Calculations on SrScIrO6 in P312, no. 149 with DFT (r2SCAN) yield a mean Bader charge (Sr) of 1.70 e, a mean Bader charge (Sc) of 2.10 e, a mean Bader charge (Ir) of 2.45 e and a mean Bader charge (O) of -1.04 e.

With DFT (r2SCAN), we obtain for YbHgPb in P63/mmc, no. 194 a mean Bader charge (Yb) of 1.30 e, a mean Bader charge (Hg) of -0.75 e and a mean Bader charge (Pb) of -0.54 e.

With DFT (r2SCAN), we obtain for RhIrPt in P4/nmm a mean Bader charge (Rh) of 0.15 e, a mean Bader charge (Ir) of -0.03 e and a mean Bader charge (Pt) of -0.13 e.

Calculations on Mg3NiRh2Sn3 in P-62m, no. 189 with DFT (r2SCAN) yield a mean Bader charge (Mg) of 1.59 e, a mean Bader charge (Ni) of -0.87 e, a mean Bader charge (Rh) of -1.65 e and a mean Bader charge (Sn) of -0.20 e.

Calculations on Cd3PI2Cl in Pm, no. 6 with r2SCAN+rVV10 yield a mean Bader charge (Cd) of 0.78 e, a mean Bader charge (P) of -0.81 e, a mean Bader charge (I) of -0.44 e and a mean Bader charge (Cl) of -0.65 e.

Calculations on Er3Cu4Si4 in Immm, no. 71 with DFT (r2SCAN) yield a mean Bader charge (Er) of 1.57 e, a mean Bader charge (Cu) of -0.33 e and a mean Bader charge (Si) of -0.85 e.

Calculations on La2ZrSe5 in Pnma, no. 62 with r2SCAN+rVV10 yield a mean Bader charge (La) of 1.83 e, a mean Bader charge (Zr) of 2.03 e and a mean Bader charge (Se) of -1.14 e.

Calculations on TiNiAl2 in P4/mmm, no. 123 with DFT (r2SCAN) yield a mean Bader charge (Ti) of 0.75 e, a mean Bader charge (Ni) of -2.09 e and a mean Bader charge (Al) of 0.67 e.

Calculations on MnTa4C2S4 in P2/m, no. 10 with DFT (r2SCAN) yield a mean Bader charge (Mn) of 1.27 e, a mean Bader charge (Ta) of 1.83 e, a mean Bader charge (C) of -2.04 e and a mean Bader charge (S) of -1.13 e.

Calculations on Na3Y3(BO3)4 in P63mc, no. 186 with DFT (r2SCAN) yield a mean Bader charge (Na) of 0.89 e, a mean Bader charge (Y) of 2.28 e, a mean Bader charge (B) of 2.41 e and a mean Bader charge (O) of -1.60 e.

With DFT (r2SCAN), we obtain for Pd8Au2Sn in C2/m, no. 12 a mean Bader charge (Pd) of -0.08 e, a mean Bader charge (Au) of -0.14 e and a mean Bader charge (Sn) of 0.95 e.

With r2SCAN+U+rVV10, we obtain for C14H18Co2N2O14 in P-1 a mean Bader charge (N) of -1.32 e, a mean Bader charge (H) of 0.46 e, a mean Bader charge (Co) of 1.44 e, a mean Bader charge (C) of 0.65 e and a mean Bader charge (O) of -1.26 e.

Calculations on RhAuSn4 in Pbam, no. 55 with DFT (r2SCAN) yield a mean Bader charge (Rh) of -0.76 e, a mean Bader charge (Au) of -0.90 e and a mean Bader charge (Sn) of 0.41 e.

Calculations on Au2BiSb3 in R-3, no. 148 with r2SCAN+rVV10 yield a mean Bader charge (Au) of -0.68 e, a mean Bader charge (Bi) of 0.41 e and a mean Bader charge (Sb) of 0.32 e.

Calculations on Ba2Pd3Sn4Ge in P-4m2, no. 115 with DFT (r2SCAN) yield a mean Bader charge (Ba) of 1.27 e, a mean Bader charge (Pd) of -0.85 e, a mean Bader charge (Sn) of 0.12 e and a mean Bader charge (Ge) of -0.47 e.

With DFT (r2SCAN), we obtain for LiRhP in P4/nmm, no. 129 a mean Bader charge (Li) of 0.88 e, a mean Bader charge (Rh) of -0.29 e and a mean Bader charge (P) of -0.58 e.

Calculations on CrCoB in Pnma, no. 62 with DFT (r2SCAN) yield a mean Bader charge (Cr) of 0.98 e, a mean Bader charge (Co) of -0.26 e and a mean Bader charge (B) of -0.72 e.

Calculations on UAsSe in P4/nmm, no. 129 with DFT (r2SCAN) yield a mean Bader charge (U) of 1.77 e, a mean Bader charge (As) of -0.62 e and a mean Bader charge (Se) of -1.15 e.

Calculations on Zr4MnNi in I422, no. 97 with DFT (r2SCAN) yield a mean Bader charge (Zr) of 0.72 e, a mean Bader charge (Mn) of -1.14 e and a mean Bader charge (Ni) of -1.72 e.

With DFT (r2SCAN), we obtain for Np2Ni2In in P4/mbm, no. 127 a mean Bader charge (Np) of 1.14 e, a mean Bader charge (Ni) of -0.92 e and a mean Bader charge (In) of -0.45 e.

Calculations on HfSnS3 in P21/m, no. 11 with r2SCAN+rVV10 yield a mean Bader charge (Hf) of 2.22 e, a mean Bader charge (Sn) of 1.09 e and a mean Bader charge (S) of -1.10 e.

Calculations on Sc4Hf3O12 in P-1, no. 2 with DFT (r2SCAN) yield a mean Bader charge (Sc) of 2.12 e, a mean Bader charge (Hf) of 2.71 e and a mean Bader charge (O) of -1.38 e.

With r2SCAN+U, we obtain for Be3Mn4Si3O12Te in P-43n, no. 218 a mean Bader charge (Be) of 1.77 e, a mean Bader charge (Mn) of 1.43 e, a mean Bader charge (Si) of 3.32 e, a mean Bader charge (O) of -1.66 e and a mean Bader charge (Te) of -1.08 e.

With DFT (r2SCAN), we obtain for LaMgAgGa in F-43m, no. 216 a mean Bader charge (La) of 1.30 e, a mean Bader charge (Mg) of 1.44 e, a mean Bader charge (Ag) of -1.28 e and a mean Bader charge (Ga) of -1.46 e.

With r2SCAN+rVV10, we obtain for K2ZrSnTe4 in P2/m, no. 10 a mean Bader charge (K) of 0.78 e, a mean Bader charge (Zr) of 1.81 e, a mean Bader charge (Sn) of 0.78 e and a mean Bader charge (Te) of -1.04 e.

Calculations on ZrAsP in Pnma, no. 62 with DFT (r2SCAN) yield a mean Bader charge (Zr) of 1.77 e, a mean Bader charge (As) of -0.54 e and a mean Bader charge (P) of -1.23 e.

With DFT (r2SCAN), we obtain for CaY5Se6 in C2/m, no. 12 a mean Bader charge (Ca) of 1.41 e, a mean Bader charge (Y) of 1.70 e and a mean Bader charge (Se) of -1.65 e.

Calculations on trichlorosulfonium tetrachloroaluminate in Pc, no. 7 with r2SCAN+rVV10 yield a mean Bader charge (Al) of 2.46 e, a mean Bader charge (S) of 0.95 e and a mean Bader charge (Cl) of -0.49 e.

Calculations on C10H26Cl2MgN6O8 in P-1, no. 2 with r2SCAN+rVV10 yield a mean Bader charge (N) of -1.32 e, a mean Bader charge (H) of 0.39 e, a mean Bader charge (Mg) of 1.78 e, a mean Bader charge (C) of 0.77 e, a mean Bader charge (O) of -1.29 e and a mean Bader charge (Cl) of -0.76 e.

With DFT (r2SCAN), we obtain for Fe15ZnAl4 in P4/mmm, no. 123 a mean Bader charge (Fe) of -0.36 e, a mean Bader charge (Zn) of -0.12 e and a mean Bader charge (Al) of 1.39 e.

With r2SCAN+rVV10, we obtain for C18H10ClN3O3 in P-1, no. 2 a mean Bader charge (C) of 0.34 e, a mean Bader charge (H) of 0.13 e, a mean Bader charge (O) of -1.12 e, a mean Bader charge (N) of -1.26 e and a mean Bader charge (Cl) of -0.25 e.

Calculations on vanadium dioxide in Pbca, no. 61 with r2SCAN+U yield a mean Bader charge (V) of 2.22 e and a mean Bader charge (O) of -1.11 e.